Relaxed structures from a DFT study of Mg on In's site next to N on P's site in InP (F-43m)

They can include metastable forms, forms that only their symmetry keeps from distorting, and reference structures, such as a clean host or a free molecule. Many lattices were held, and may come from another functional. Learned potentials proposed many of the starting structures, and made any amorphous part.

A supercell with the defect (31 In, 1 Mg, 1 N and 31 P atoms, charge -1), relaxed in r2SCAN:
64
Lattice="0 0 11.8134 0 11.8135 0 -11.8135 0 0" pbc="T T T"
In -5.88 0.026 0.004
In -0.007 0.004 0.001
In -5.905 5.906 0.001
In -8.913 8.811 0.036
In -2.776 3.134 0.194
Mg -0.25 5.641 0.265
P -10.432 7.298 1.43
P -10.396 1.541 1.474
P -4.379 1.53 1.474
P -7.399 4.431 1.475
N -1.492 4.414 1.493
P -4.367 7.324 1.48
P -7.383 10.336 1.474
P -1.477 10.324 1.479
In -0.196 3.13 2.776
In -2.777 5.713 2.772
In -8.894 0.031 2.936
In -2.953 0.004 2.945
In -5.911 2.961 2.945
In -8.895 5.948 2.926
In -11.784 8.83 2.931
In -5.878 8.832 2.94
P -7.388 1.48 4.426
P -1.477 1.528 4.379
P -10.396 4.433 4.365
P -4.379 4.433 4.375
P -1.478 7.322 4.368
P -7.38 7.378 4.428
P -10.342 10.339 4.427
P -4.423 10.332 4.428
In -5.908 0 5.907
In -0.013 0.026 5.881
In -8.894 2.971 5.875
In -2.953 2.963 5.902
In -5.88 5.902 5.88
In -0.005 5.905 5.904
In -2.94 8.829 5.878
In -8.868 8.857 5.909
P -10.342 1.48 7.38
P -4.423 1.479 7.388
P -7.383 4.433 7.384
P -1.477 4.427 7.397
P -10.341 7.376 7.395
P -4.42 7.373 7.387
P -7.383 10.334 7.388
P -1.471 10.331 7.389
In -8.869 -0.001 8.865
In -2.941 0.028 8.891
In -11.783 2.975 8.89
In -5.878 2.967 8.888
In -8.913 5.87 8.909
In -2.924 5.941 8.898
In -0.034 8.807 8.913
In -5.91 8.853 8.867
P -7.38 1.48 10.343
P -7.396 7.376 10.344
P -10.341 10.326 10.345
P -4.42 10.333 10.346
P -1.478 1.539 10.397
P -4.367 4.426 10.397
P -10.432 4.476 10.422
P -1.415 7.284 10.437
In -8.895 2.981 11.772
In -2.924 8.822 11.779

A supercell with the defect (31 In, 1 Mg, 1 N and 31 P atoms, charge -1), relaxed in HSE06:
64
Lattice="0 0 11.8134 0 11.8135 0 -11.8135 0 0" pbc="T T T"
In -5.88 0.027 0.005
In -0.007 0.005 0.001
In -5.903 5.906 0.001
In -8.912 8.812 0.034
In -2.776 3.134 0.197
Mg -0.254 5.638 0.268
P -10.428 7.3 1.432
P -10.397 1.542 1.474
P -4.38 1.531 1.475
P -7.399 4.432 1.475
N -1.5 4.406 1.501
P -4.366 7.323 1.479
P -7.383 10.336 1.473
P -1.477 10.324 1.479
In -0.198 3.13 2.776
In -2.776 5.71 2.773
In -8.894 0.031 2.936
In -2.952 0.004 2.945
In -5.911 2.961 2.946
In -8.894 5.946 2.926
In -11.783 8.829 2.931
In -5.878 8.83 2.939
P -7.389 1.48 4.426
P -1.478 1.528 4.378
P -10.397 4.432 4.365
P -4.38 4.432 4.376
P -1.478 7.321 4.367
P -7.38 7.378 4.427
P -10.342 10.34 4.426
P -4.424 10.331 4.427
In -5.908 0 5.906
In -0.012 0.026 5.88
In -8.894 2.97 5.875
In -2.952 2.962 5.903
In -5.88 5.902 5.88
In -0.004 5.905 5.903
In -2.94 8.828 5.878
In -8.868 8.857 5.909
P -10.343 1.48 7.38
P -4.424 1.48 7.388
P -7.382 4.432 7.383
P -1.476 4.428 7.396
P -10.341 7.376 7.394
P -4.421 7.374 7.386
P -7.384 10.334 7.388
P -1.473 10.332 7.387
In -8.868 0 8.865
In -2.94 0.029 8.891
In -11.783 2.976 8.891
In -5.878 2.967 8.89
In -8.91 5.871 8.907
In -2.924 5.941 8.898
In -0.034 8.809 8.911
In -5.909 8.854 8.867
P -7.38 1.481 10.343
P -7.395 7.376 10.343
P -10.342 10.327 10.344
P -4.421 10.336 10.346
P -1.479 1.541 10.398
P -4.366 4.427 10.397
P -10.428 4.475 10.419
P -1.418 7.288 10.432
In -8.895 2.981 11.774
In -2.924 8.823 11.779

A supercell with the defect (31 In, 1 Mg, 1 N and 31 P atoms, charge -1), relaxed in PBEsol:
64
Lattice="0 0 11.8134 0 11.8135 0 -11.8135 0 0" pbc="T T T"
In -5.879 0.027 0.003
In -0.009 0.002 0.002
In -5.903 5.906 0
In -8.907 8.816 0.035
In -2.779 3.131 0.199
Mg -0.256 5.63 0.277
P -10.431 7.303 1.424
P -10.399 1.543 1.472
P -4.382 1.53 1.475
P -7.404 4.434 1.472
N -1.5 4.403 1.504
P -4.364 7.322 1.48
P -7.38 10.338 1.474
P -1.478 10.321 1.479
In -0.201 3.123 2.784
In -2.779 5.708 2.776
In -8.894 0.032 2.934
In -2.955 0.002 2.944
In -5.915 2.963 2.942
In -8.897 5.95 2.925
In -11.782 8.83 2.931
In -5.877 8.83 2.94
P -7.389 1.481 4.425
P -1.482 1.524 4.383
P -10.398 4.434 4.363
P -4.383 4.431 4.376
P -1.476 7.321 4.366
P -7.381 7.378 4.426
P -10.342 10.341 4.426
P -4.424 10.331 4.428
In -5.909 0.001 5.906
In -0.013 0.024 5.882
In -8.894 2.972 5.874
In -2.955 2.963 5.904
In -5.88 5.904 5.879
In -0.006 5.905 5.904
In -2.939 8.828 5.878
In -8.868 8.858 5.908
P -10.342 1.481 7.379
P -4.424 1.479 7.389
P -7.38 4.433 7.382
P -1.477 4.428 7.398
P -10.34 7.376 7.394
P -4.419 7.373 7.386
P -7.384 10.334 7.388
P -1.471 10.33 7.389
In -8.868 0.002 8.864
In -2.939 0.029 8.891
In -11.782 2.976 8.89
In -5.877 2.967 8.891
In -8.906 5.872 8.904
In -2.922 5.944 8.9
In -0.03 8.811 8.91
In -5.907 8.855 8.865
P -7.38 1.481 10.343
P -7.394 7.377 10.343
P -10.34 10.327 10.345
P -4.419 10.334 10.346
P -1.477 1.542 10.399
P -4.364 4.427 10.397
P -10.431 4.482 10.417
P -1.406 7.284 10.436
In -8.897 2.982 11.77
In -2.923 8.82 11.776

A supercell with the defect (31 In, 1 Mg, 1 N and 31 P atoms, charge -1), relaxed in RPBE:
64
Lattice="0 0 11.8134 0 11.8135 0 -11.8135 0 0" pbc="T T T"
In -5.88 0.025 0.006
In -0.008 0.002 0
In -5.904 5.906 0
In -8.912 8.811 0.036
In -2.779 3.132 0.189
Mg -0.244 5.639 0.268
P -10.441 7.291 1.415
P -10.397 1.542 1.474
P -4.38 1.532 1.472
P -7.404 4.433 1.473
N -1.488 4.418 1.49
P -4.367 7.325 1.482
P -7.384 10.334 1.474
P -1.478 10.321 1.479
In -0.193 3.126 2.78
In -2.78 5.718 2.774
In -8.896 0.031 2.933
In -2.954 0.004 2.944
In -5.915 2.964 2.943
In -8.899 5.952 2.922
In -11.781 8.827 2.928
In -5.879 8.831 2.939
P -7.39 1.48 4.425
P -1.476 1.527 4.38
P -10.396 4.432 4.364
P -4.381 4.436 4.375
P -1.479 7.323 4.367
P -7.382 7.377 4.427
P -10.343 10.338 4.425
P -4.424 10.331 4.428
In -5.909 0.001 5.906
In -0.015 0.023 5.883
In -8.895 2.973 5.874
In -2.954 2.965 5.902
In -5.881 5.901 5.882
In -0.006 5.906 5.903
In -2.939 8.828 5.879
In -8.868 8.858 5.909
P -10.343 1.482 7.381
P -4.423 1.479 7.387
P -7.384 4.432 7.385
P -1.477 4.428 7.398
P -10.34 7.376 7.394
P -4.418 7.372 7.389
P -7.382 10.334 7.389
P -1.47 10.326 7.393
In -8.868 0.002 8.864
In -2.939 0.028 8.889
In -11.782 2.979 8.893
In -5.878 2.968 8.89
In -8.913 5.869 8.908
In -2.918 5.945 8.903
In -0.033 8.804 8.916
In -5.908 8.854 8.867
P -7.381 1.481 10.344
P -7.396 7.376 10.343
P -10.34 10.327 10.344
P -4.417 10.332 10.348
P -1.48 1.54 10.396
P -4.365 4.425 10.395
P -10.441 4.492 10.43
P -1.395 7.27 10.45
In -8.9 2.984 11.769
In -2.919 8.816 11.776
